Calculated properties

According to DLPNO-CCSD(T)/CBS//B3LYP-D4 plus ωB97M-V/SMD solvation with no outer waters, the aqueous equilibrium [Hf(OH)6]²⁻ + C3H6O3 ⇌ [Hf(C3H4O3)(OH)4]²⁻ + 2 H2O (ligand, in any protonation state: L-lactate) (remark: not checked against measurements, and ωB97M-V/SMD's mean absolute error on binding constants is 9.3 log units) has a logarithm of the equilibrium constant (log_10 K) at 25 °C of 14.9.

At the ωB97M-V/SMD//B3LYP-D4 with no outer waters level, the displacement of 2 H₂O from [Ti(C₅H₇O₂)(OH)(H₂O)₃]²⁺(aq) by C₅H₈O₂(aq) to form [Ti(C₅H₇O₂)₂(H₂O)₂]²⁺(aq) (ligand, in any protonation state: acetylacetonate) (remark: not checked against measurements, and ωB97M-V/SMD's mean absolute error on binding constants is 9.3 log units) shows a logarithm of the equilibrium constant (log_10 K) at 25 °C of 1.0 and a standard Gibbs free energy of reaction at 25 °C of -5.5 kJ/mol.

According to ωB97M-V/SMD//B3LYP-D4 with 12 explicit outer waters, the reaction of [Ru(OH)₄(H₂O)₂] with C₂H₅NO₂ in water to give [Ru(C₂H₄NO₂)(OH)₃(H₂O)] and 2 H₂O (ligand, in any protonation state: glycinate) (remark: not checked against measurements, and ωB97M-V/SMD's mean absolute error on binding constants is 2.5 log units) has a logarithm of the equilibrium constant (log_10 K) at 25 °C of 4.6 and a standard Gibbs free energy of reaction at 25 °C of -26.2 kJ/mol.

According to ωB97M-V/SMD//B3LYP-D4 with 12 explicit outer waters, the aqueous equilibrium [NbO(OH)3(H2O)2] + C10H16N2O8 ⇌ [NbO(C10H13N2O8)(H2O)] + 4 H2O (ligand, in any protonation state: ethylenediaminetetraacetate) (remark: not checked against measurements, and ωB97M-V/SMD's mean absolute error on binding constants is 2.5 log units) has a logarithm of the equilibrium constant (log_10 K) at 25 °C of 9.7 and a standard Gibbs free energy of reaction at 25 °C of -55.3 kJ/mol.

According to ωB97M-V/SMD//B3LYP-D4 with 12 explicit outer waters, the aqueous equilibrium [Ru(OH)4(H2O)2] + C2H8O7P2 ⇌ [Ru(C2H5O7P2)(OH)(H2O)2] + 3 H2O (ligand, in any protonation state: 1-hydroxyethane-1,1-diphosphonate) (remark: not checked against measurements, and ωB97M-V/SMD's mean absolute error on binding constants is 2.5 log units) has a logarithm of the equilibrium constant (log_10 K) at 25 °C of 9.5 and a standard Gibbs free energy of reaction at 25 °C of -54.0 kJ/mol.

At the PBE0-D3(BJ)/SMD//B3LYP-D4 with 12 explicit outer waters level, the equilibrium [TaO(OH)₄(H₂O)]⁻ + C₇H₆O₃ ⇌ [TaO(C₇H₄O₃)(OH)₂(H₂O)]⁻ + 2 H₂O in aqueous solution (ligand, in any protonation state: salicylate) (remark: not checked against measurements, and ωB97M-V/SMD's mean absolute error on binding constants is 2.5 log units) shows a logarithm of the equilibrium constant (log_10 K) at 25 °C of 11.0.

At the LC-ωPBE-D3(BJ)/SMD//B3LYP-D4 with no outer waters level, the aqueous equilibrium [ReO3(OH)(H2O)] + C4H6O6 ⇌ [ReO3(C4H5O6)(H2O)] + H2O (ligand, in any protonation state: L-tartrate) (remark: not checked against measurements, and ωB97M-V/SMD's mean absolute error on binding constants is 9.3 log units) shows a logarithm of the equilibrium constant (log_10 K) at 25 °C of -1.7.

According to ωB97M-V/SMD//B3LYP-D4 with no outer waters, the displacement of 2 H₂O from [Zr(OH)₂(H₂O)₆]²⁺(aq) by C₆H₅NO₂(aq) to form [Zr(C₆H₄NO₂)(OH)(H₂O)₅]²⁺(aq) (ligand, in any protonation state: picolinate) (remark: not checked against measurements, and ωB97M-V/SMD's mean absolute error on binding constants is 9.3 log units) has a logarithm of the equilibrium constant (log_10 K) at 25 °C of 5.8 and a standard Gibbs free energy of reaction at 25 °C of -33.3 kJ/mol.

At the ωB97M-V/SMD//B3LYP-D4 with 12 explicit outer waters level, the aqueous equilibrium [MoO(OH)3(H2O)] + C6H6O2 ⇌ [MoO(C6H4O2)(OH)(H2O)2] + H2O (ligand, in any protonation state: catecholate) (remark: not checked against measurements, and ωB97M-V/SMD's mean absolute error on binding constants is 2.5 log units) shows a logarithm of the equilibrium constant (log_10 K) at 25 °C of 3.2 and a standard Gibbs free energy of reaction at 25 °C of -18.4 kJ/mol.

According to ωB97M-V/SMD//B3LYP-D4 with 12 explicit outer waters, [TeO(H₃SiO₄)(OH)₄]⁻ + H₄SiO₄ = [TeO(H₃SiO₄)₂(OH)₃]⁻ + H₂O (aqueous) (ligand, in any protonation state: silicate) (remark: not checked against measurements, and ωB97M-V/SMD's mean absolute error on binding constants is 2.5 log units) has a logarithm of the equilibrium constant (log_10 K) at 25 °C of 1.8 and a standard Gibbs free energy of reaction at 25 °C of -10.2 kJ/mol.

According to r2SCAN-D4/SMD//B3LYP-D4 with 12 explicit outer waters, [Ge(H₂SiO₄)(OH)₄]²⁻(aq) + H₄SiO₄(aq) ⇌ [Ge(H₃SiO₄)₂(OH)₄]²⁻(aq) (ligand, in any protonation state: silicate) (remark: not checked against measurements, and ωB97M-V/SMD's mean absolute error on binding constants is 2.5 log units) has a logarithm of the equilibrium constant (log_10 K) at 25 °C of 0.9.

According to r2SCAN-D4/SMD//B3LYP-D4 with 12 explicit outer waters, the aqueous equilibrium [Zr(OH)4(H2O)2] + C4H4O4 ⇌ [Zr(C4H2O4)(OH)2(H2O)2] + 2 H2O (ligand, in any protonation state: maleate) (remark: not checked against measurements, and ωB97M-V/SMD's mean absolute error on binding constants is 2.5 log units) has a logarithm of the equilibrium constant (log_10 K) at 25 °C of 6.3.

At the PBE0-D3(BJ)/SMD//B3LYP-D4 with no outer waters level, the binding of H₃PO₄ to [B(H₂PO₄)(OH)₂] in water to give [B(H₂PO₄)₂(OH)(H₂O)] (ligand, in any protonation state: phosphate) (remark: not checked against measurements, and ωB97M-V/SMD's mean absolute error on binding constants is 9.3 log units) shows a logarithm of the equilibrium constant (log_10 K) at 25 °C of -1.0.

At the PBE0-D3(BJ)/SMD//B3LYP-D4 with no outer waters level, the aqueous equilibrium [Te(HO2)(OH)3] + H2O2 ⇌ [Te(HO2)2(OH)2(H2O)] (ligand, in any protonation state: peroxide) (remark: not checked against measurements, and ωB97M-V/SMD's mean absolute error on binding constants is 9.3 log units) shows a logarithm of the equilibrium constant (log_10 K) at 25 °C of -1.7.

According to r2SCAN-D4/SMD//B3LYP-D4 with 12 explicit outer waters, the binding of C₇H₆O₃ to [Ge(OH)₄] in water to give [Ge(C₇H₅O₃)(OH)₃(H₂O)] (ligand, in any protonation state: salicylate) (remark: not checked against measurements, and ωB97M-V/SMD's mean absolute error on binding constants is 2.5 log units) has a logarithm of the equilibrium constant (log_10 K) at 25 °C of -2.2.

At the PBE0-D3(BJ)/SMD//B3LYP-D4 with 12 explicit outer waters level, [WO₄]²⁻(aq) + C₂H₆O₂(aq) ⇌ [WO₃(C₂H₄O₂)(H₂O)]²⁻(aq) (ligand, in any protonation state: ethylene glycol) (remark: not checked against measurements, and ωB97M-V/SMD's mean absolute error on binding constants is 2.5 log units) shows a logarithm of the equilibrium constant (log_10 K) at 25 °C of -3.9.